Calculated properties

Task: estimate the RPBE result for HF adsorbed on the clean Ta(110) surface (adsorbed as the whole molecule, 0.81 per square nanometre) (remark: the same calculation in r2SCAN+rVV10 missed its lab check; at best metastable, as a reacted form is lower in r2SCAN+rVV10).
Answer: Ead (negative values indicate attraction to the surface) -0.09 eV

Q: What does PBEsol give for the band of the C-H stretch of CH bonded to two C (5 modes per cell) at the reacting site after the step OH* + aniline → NHPh* + H2O on hydroxylated (-111) surface of monoclinic HfO2 with 2.3 terminal OH/nm² and 2.3 bridging OH/nm² (A_cell = 1.3 nm²) (remark: the product may have lower forms)?
A: The bond length averaged over the stretching bonds is 1.097 Å.

Q: What does harmonic transition-state theory on rev-vdW-DF2 give for the reaction of adsorbed NH3 with adsorbed Br to form adsorbed NH2 and adsorbed HBr on the Si-terminated (10-12) facet of TaSi2 (remark: this method missed its lab check on barriers)?
A: The log10 of the forward rate constant in s⁻¹ at 200 °C, per site at unit coverages is 0.1, the log10 of the forward rate constant in s⁻¹ at 300 °C, per site at unit coverages is 2.4, the log10 of the forward rate constant in s⁻¹ at 400 °C, per site at unit coverages is 4.0 and the log₁₀(k_−1/s⁻¹), reverse step, per site with θ = 1 for each reacting adsorbate, T = 300 °C is 8.1.

Task: estimate the r2SCAN with semicore states result for a Ga atom (bonded to 4 O at 1.85 to 1.91 Å) in amorphous In-Ga-O with In:Ga = 1:2 (quenched sample no. 1, free of defects) (remark: such values missed their lab check; a learned potential made the glass).
Answer: ⁷¹Ga quadrupole coupling constant (C_Q) 15.8 MHz

Q: What does r2SCAN molecular dynamics give for the recoil ejection of OH from the surface of rearranged form of amorphous InGaZnO4 with OH (single 5.413 eV recoil event, entire OH fragment knocked perpendicularly away from the surface, initially held by 1 O–Ga bond with its O atom 1.33 Å lower than the highest atom, lateral cell area 1.16 nm², 0 K) (remark: a learned potential made the glass)?
A: The perpendicular kinetic energy E⊥ of OH at 7.06 fs is 4.51 eV, the perpendicular kinetic energy E⊥ of OH at 15.08 fs is 3.05 eV, the perpendicular kinetic energy E⊥ of OH at 24.05 fs is 1.93 eV, the perpendicular kinetic energy E⊥ of OH at 36.05 fs is 1.19 eV, the perpendicular kinetic energy E⊥ of OH at 51.05 fs is 0.78 eV and the perpendicular kinetic energy E⊥ of OH at 69.05 fs is 0.55 eV.

Task: estimate the PBEsol result for the band of the antisymmetric deformation of SiH3 bonded to Sn (2 modes per cell) at the reacting site after the step SiH4(g) → SiH3* + H* (at the two atoms of one dimer (bare Si and bare Sn)) on clean Si(001)-(2×1) surface (A_cell = 2.4 nm²) (remark: the product may have lower forms).
Answer: mean harmonic wavenumber weighted by IR intensity 888 cm⁻¹

Q: What does ωB97M-V//ωB97X-D3(BJ) give for gaseous InO2 (name: indium dioxide)?
A: The energy change on structural relaxation of the anion after vertical electron attachment is -0.15 eV.

Task: estimate the HSE06 ΔSCF on r2SCAN geometries result for Cl(C)-N(C) in 4H-silicon carbide [P63mc] (4H polytype, charge +2, on the C site with 4 Si at 1.88 to 1.90 Å, atom: N with 3 Si at 1.75 to 1.78 Å, part of the defect) (remark: such values missed their lab check).
Answer: N 1s core-level binding energy shift relative to substitutional N on the C site in charge state +1 -1.48 eV

Task: estimate the PBE0-D3(BJ)//ωB97X-D3(BJ) result for the gas-phase dissociative electron attachment e⁻ + Hf(MeCp)Me → HfMe + MeCp⁻ (remark: not checked against measurements).
Answer: thermodynamic energy threshold E_thr at 0 K 2.77 eV

Q: What does r2SCAN+rVV10 give for one Kr atom in hydrogenated amorphous SiCN with 21 atomic percent hydrogen (simulated as Si46N32C26H28) (in the ring of 6 Si, 3 C and 3 N atoms forming one cell's bottleneck, centered 0.7 Å from the closest atom of the undeformed glass, with a closest contact of 2.34 Å between Kr and H) (remark: not checked against measurements; the glass is a bond-switching model; bonds of the glass change; counted from a lower form of the glass)?
A: The Ea for diffusion (highest transition state on the easiest route through the glass vs. the most stable site) is 5.49 eV.

Q: What does r2SCAN give for Gd-doped polar orthorhombic Hf0.5Zr0.5O2 (Pca2₁) with Gd on 6.25% of cation sites and charge-compensating vacancies on 1.56% of O sites (in-plane lattice fixed to the polar phase's (001) plane at -1% biaxial strain, most stable orientation of this phase, one Hf15Zr15Gd2O63 special quasirandom structure) (remark: not checked against measurements)?
A: The total energy relative to the ferroelectric orthorhombic (Pca2_1) film is 0.0 meV per formula unit.

Task: estimate the HSE06 result for V(Sc)-H(i) in cubic scandium oxide [Ia-3] (lowest-energy configuration for each charge state) (remark: not checked against measurements).
Answer: trace of the relaxation volume tensor for q = -2, EF at the VBM 5.5 Å3, relaxation volume for q = -2, EF at the CBM 2.9 Å3, (dE_f/dε_∥)_min over orientations, (001) biaxial strain, tension positive, q = -2, EF = E_VBM -108 meV/%, largest (most positive) strain derivative of the formation energy among defect orientations, (001) biaxial tension, charge state -2, Fermi level at the valence band maximum -33 meV/%, minimum ∂E_form/∂ε over orientations, uniaxial tension along [110] with lateral relaxation, charge state -2, Fermi level at Ev -46 meV/% and maximum strain derivative of the defect formation energy over orientations, uniaxial tension along [110], charge state -2, Fermi level at the VBM 17 meV/%

Q: What does r2SCAN give for Co(Ga) in monoclinic gallium oxide (lowest-energy configuration for each charge state) (remark: the spin is unsure; not checked against measurements)?
A: The (−/0) defect level above the top of the valence band is 2.36 eV, the shift per unit pressure of the (0/-1) defect level measured from the valence band edge, ET − EV is 43 meV/GPa and the rate of change with pressure of EC − ET for the (0/-1) level is 2 meV/GPa.

Q: What does ωB97M-V//ωB97X-D3(BJ) give for gaseous RhMe3 (name: trimethylrhodium)?
A: The change in cation energy upon geometry optimization from the neutral structure is -0.16 eV.

Task: estimate the ωB97M-V//ωB97X-D3(BJ) result for gaseous CrOCl4 (name: tetrachlorooxochromium) (remark: not checked against measurements; the double hybrid and the other functionals disagree; spin-contaminated; not a one-electron transition, so may not be a spectrum's first strong band).
Answer: vertical electron affinity (VEA) 4.26 eV

Q: What does r2SCAN+rVV10//rev-vdW-DF2 give for the reaction PH* → H* + P* on Mo/N-terminated β-Mo2N(001) (remark: the same calculation in rev-vdW-DF2 missed its lab check; the program warned about an electronic state; the saddle is mainly another motion than the bond's breaking)?
A: The Ea from the adsorbed reactant is 0.28 eV.

Q: What does ωB97M-V//ωB97X-D3(BJ) give for the gas-phase dissociative ionization e⁻ + InCl2(OEt) → InCl2⁺ + OEt + 2 e⁻ (remark: not checked against measurements; a structure keeps a stray imaginary mode)?
A: The thermodynamic energy threshold E_thr at 0 K is 10.95 eV.

Task: estimate the rev-vdW-DF2//r2SCAN+rVV10 result for the reaction CH3* + H* → CH4(g) (recombinative desorption) at the two atoms of the upper terrace's last dimer (Ge-CH3 and Ge-H) on otherwise clean Si(001)-(2×1) with rebonded SB step edges (lateral cell area of 4.73 nm²) (remark: not checked against measurements; a structure isn't fully relaxed; other bonds change too; the steps were kept buckled, though a level form with spins is lower in some methods; the surface rearranged as it relaxed).
Answer: reaction energy ΔEr to the isolated products 0.60 eV, ΔE_rxn (adsorbed products, before desorption) 0.45 eV and ΔE_des of the gaseous product 0.15 eV

Q: What does r2SCAN-D4//ωB97X-D3(BJ) give for the gas-phase dissociative electron attachment e⁻ + 2-C4F8 → CF3CFCF + CF3⁻ (parent molecule: (E)-octafluoro-2-butene) (remark: not checked against measurements)?
A: The thermodynamic energy threshold E_thr at 0 K is 2.58 eV.

Q: What does optB88-vdW//rev-vdW-DF2 give for cyclic C(CH2CH3)(O)CHCHCHCHCH adsorbed on the Mo(321) surface (remark: the same calculation in rev-vdW-DF2 missed its lab check)?
A: The formation energy relative to CH4(g), H2O(g) and H2(g) is 4.62 eV.

Task: estimate the PBEsol on r2SCAN geometries result for Co replacing Ru at the I1 fault, (0001) plane, in ruthenium (Ru) [P63/mmc] (remark: not checked against measurements; the reference site may not be converged; this method finds another magnetic state).
Answer: segregation energy at the site closest to the fault plane (negative = bound) -0.032 eV

Q: What does HSE06 ΔSCF on r2SCAN+rVV10 geometries give for a C atom (bonded to H, O and 2 C; one of 4 alike) of gaseous tetraisopropoxotitanium (Ti(OiPr)4) (gas phase, single molecule)?
A: The C 1s BE (vs. E_vac, one-point calibration to experiment) is 291.81 eV and the C 1s CLS relative to C coordinated to 4 H in an isolated CH4 molecule is 0.97 eV.

Q: What does r2SCAN give for an interstitial O2 molecule in amorphous In-Ga-Zn oxide (In:Ga:Zn = 2:1:3) (charge -2, as a peroxide ion, with O bonded to Zn at 2.02 Å, In at 2.30 Å, In at 2.33 Å, and O bonded to Zn at 2.04 Å, In at 2.29 Å, In at 2.33 Å) (remark: a learned potential made the glass)?
A: The d_O–O is 1.534 Å, the highest harmonic frequency from a partial Hessian of the defect atoms only is 822 cm⁻¹ and the Bader charge averaged over those O atoms is -0.74 e.

Q: What does LDA give for wurtzite GaN co-doped with Ca (8.33% of cation sites) and Ge (8.33% of cation sites) (unstressed, one Ga40Ca4Ge4N48 SQS, uniform polarity inversion across the flat-layer hexagonal state) (remark: not checked against measurements)?
A: The ferroelectric switching energy barrier is 406.4 meV per formula unit, the ΔE(reversed − initial), same dopant site occupancy is 2.8 meV per formula unit and the spontaneous polarization Ps (half the switched charge along c) is 133.1 μC cm⁻².

Task: estimate the HSE06 ΔSCF on r2SCAN+rVV10 geometries result for an N atom (bonded to 2 C and Hf, and to Zr of the surface; one of 2 alike) of intact adsorbed HfCp(NMe2)3 on bare monoclinic-phase ZrO2 (-111) substrate (θ = 0.75 nm⁻²) (remark: its lab check passed, but had no case like this).
Answer: N 1s XPS binding energy referred to the vacuum level of the surface before adsorption and calibrated to a single measured peak 402.87 eV

Task: estimate the RPBE//r2SCAN+rVV10 result for the removal of one surface atom as Ni(g) on clean Ni(111) surface after uptake of 1.6 Cl atoms/nm² (A = 0.62 nm² per surface cell) (remark: not checked against measurements; an upper bound; its electronic state is in doubt).
Answer: ΔE_removal at the most favorable site found, with any ligands drawn from the surface 4.94 eV

Task: estimate the optB88-vdW//rev-vdW-DF2 result for the reaction Al(CH3)Br2* → Al(CH3)Br* + Br* on Al-terminated Al3Ta(110) (remark: the same calculation in rev-vdW-DF2 missed its lab check).
Answer: Ea from the adsorbed reactant 0.42 eV and apparent activation barrier, referenced to the gas-phase reactant -1.66 eV

Task: estimate the rev-vdW-DF2 result for the surface reaction SiN(ads) → N(ads) + Si(ads) on Al-terminated Al3Ti(110).
Answer: transition-state N–Si bond length for the bond being broken 2.47 Å, magnitude of the imaginary vibrational wavenumber at the saddle point, slab kept rigid 132 cm⁻¹, Q_ads^TS (Bader, net) -2.93 e and zero-point energy correction to the forward activation energy -0.02 eV

Q: What does PBE0-D3(BJ) give for the gas-phase reaction Zr(NiPr2)4 → Zr(NHiPr)(NiPr2)3 + propene (remark: not checked against measurements)?
A: The single-step enthalpy barrier at 298 K is 260.4 kJ/mol and the STS − S_reactants at 298 K and 1 bar, single step is -8 J/(mol K).

Q: What does r2SCAN+rVV10 give for monoclinic Hf0.5Zr0.5O2, space group P21/c, with Ti substituted on 6.25% of the cation sublattice (in-plane lattice fixed to the polar phase's (111) plane at +3% biaxial strain, most stable orientation of this phase, one Hf15Zr15Ti2O64 special quasirandom structure)?
A: The effective coordination number around O is 3.4 and the average bond length lav of O is 2.124 Å.

Q: What does r2SCAN give for charge-compensated Mg-doped tetragonal HfO2 (P42/nmc) with Mg on 6.25% of cation sites and vacancies on 3.12% of O sites (in-plane lattice fixed to the polar phase's (111) plane at +2% biaxial strain, most stable orientation of this phase, one Hf30Mg2O62 special quasirandom structure) (remark: not checked against measurements; the tetragonal cell is distorted, and is tetragonal only on average)?
A: The mean electronic dielectric constant is 4.57.

Task: estimate the HSE06 on r2SCAN geometries result for an O atom (bonded to 2 In and 1 Zn; 3.02 Å from the defect) at an O vacancy holding two H (charge 0; as two H on metals; the missing O was bonded to 3 In and 1 Zn; nearest metals In at 1.9 Å, In at 2.5 Å, In at 2.5 Å, Zn at 2.6 Å and In at 3.6 Å) in amorphous In-Ga-Zn oxide (In:Ga:Zn = 5:1:3) (remark: such values missed their lab check; a learned potential made the glass).
Answer: ¹⁷O C_Q 4.88 MHz